First-principles data

Formula, Case, Functional, Remark, Result
SiO₂ on (1-100) GaN, O atom (bonded to 1 Si at 1.61 Å and 1 Ga at 1.78 Å with an angle of 140°; 2.9 Å from the defect's centre; 1.2 Å into the amorphous SiO2 from the interface) at an N vacancy (charge +1; 0.6 Å into the GaN from the interface) in a stack, HSE06 ΔSCF, atoms' shifts narrowly missed their lab check; one small model of the interface; atoms move off their sites, O 1s chemical shift from the average binding energy in the bulk-like region of the amorphous SiO₂ in the absence of the defect -0.69 eV
gaseous MoO2(NH2)(iPr-amd), "name: amido(N,N'-diisopropylacetamidinato)dioxomolybdenum", G0W0@ωB97X-D3(BJ)//ωB97X-D3(BJ), not checked against measurements, "binding energy of occupied level 31, counted from the highest, with levels of like energy grouped 25.2 eV; binding energy of occupied level 32, counted from the highest, with levels of like energy grouped 25.9 eV; binding energy of occupied level 33, counted from the highest, with levels of like energy grouped 27.0 eV; binding energy of occupied level 34, counted from the highest, with levels of like energy grouped 27.1 eV; binding energy of occupied level 35, counted from the highest, with levels of like energy grouped 29.6 eV"
layered hexagonal (held flat) ZnO with Na on 4.17% of the cation sites and B on 4.17% of the cation sites, "stress-free, one quasi-random Zn44Na2B2O48 cell", HSE06 on r²SCAN+rVV10 geometries, this method missed its lab check, calculated energy band gap (counting any defect levels) 2.6 eV
"step Al(CH₃)₂BrCl* + ZrBr₃* → Zr(CH₃)Br₃* + Al(CH₃)BrCl* on ZrAl₃(110) (D0_23 structure, Al-terminated)", -, rev-vdW-DF2, this method puts whole depositions too far uphill, ΔE_rxn (species adsorbed separately) -0.91 eV
amorphous indium zinc oxide with an atomic In:Zn ratio of 1:2, "O atom (bonded to 2 In and 2 Zn; 3.01 Å from the defect) at an O vacancy holding two H (charge 0; as two H on metals; the missing O was bonded to 2 In and 2 Zn; nearest metals In at 2.1 Å, Zn at 2.2 Å, Zn at 2.4 Å, In at 2.8 Å and Zn at 3.0 Å)", HSE06 on r²SCAN geometries, such values missed their lab check; a learned potential made the glass; includes a lasting rearrangement of the glass, ¹⁷O quadrupole coupling C_Q (eQV_zz/h) 1.14 MHz
bare (0001) face of beta-Si₃N₄, "surface Si atom (bonded to H and 3 N; 0.3 Å below the adsorbate-free surface's top heavy atom) beside reacted SiH2(NEt2)2 (split into C8H21N2Si (on N and Si) and H (on Si)), coverage = 0.67/nm2", HSE06 ΔSCF on r²SCAN+rVV10 geometries, "its lab check passed, but had no case like this; the surface is metastable, as it has a lower form; other products may be lower", BE(Si 2p3/2) relative to E_vac of the surface prior to adsorption (single-line experimental calibration) 107.01 eV; Si 2p3/2 binding energy shift relative to the substrate peak 0.20 eV
bare monoclinic HfO2(001), "surface Hf atom (bonded to 6 O and H; 1.2 Å below the adsorbate-free surface's top heavy atom) beside intact adsorbed trisilylamine, coverage 0.95 per nm²", HSE06 ΔSCF on r²SCAN+rVV10 geometries, "its lab check passed, but had no case like this; the surface is metastable, as it has a lower form; its calibration, in a metal, may not carry over; at best metastable, as a reacted form is lower; a bond of the surface opens; less sure for a transition metal in a compound", BE(Hf 4f7/2) relative to E_vac of the surface prior to adsorption (single-line experimental calibration) 22.16 eV
amorphous InGaZnO4 with 6.9 OH per nm², "band of the bend of OH bonded to Ga and In (mixed with the W-F stretch of F bonded to W; the 4th highest in wavenumber of 4 such; one mode per cell) at the reacting site after the step O-H* + O-WF5* → (O)2WF4* + HF (earlier: WF6 binds at O-H and loses F as HF), 1.2 nm² cell", rev-vdW-DF2, "such values missed their lab check in r2SCAN+rVV10; one small patch, and a learned potential made the glass; the product may have lower forms", harmonic vibrational frequency 578 cm^-1